First-principles data

Crystal; Symmetry; System; Functional; Volume per atom [Å3/atom]
tetragonal Ti2WAl; P4/mmm; -; PET-MAD-S 1.6 (machine-learned potential); 16.1
rhombohedral TiBi2FeO6; R3; -; MACE-MPA-0 (machine-learned potential); 13.3
monoclinic ordered Ga0.4Al0.6P; Cm; under uniaxial strain of +0.75% in the [100] direction; rSCAN; 20.6
tetragonal Ag2PbSiO4; I-4; under 12 GPa; PET-MAD-S 1.6 (machine-learned potential); 13.0
monoclinic Ca3MgGe6; Pm; -; PBEsol; 26.1
orthorhombic SrPd2In; Pmma; +1% (001) biaxial strain; PBEsol; 22.3
triclinic Os2As2TeSe; P-1; -; r2SCAN; 19.1
tetragonal Ti4Mo; I4/m; under uniaxial strain of +0.5% in the [100] direction; PET-OMat-S (machine-learned potential); 16.9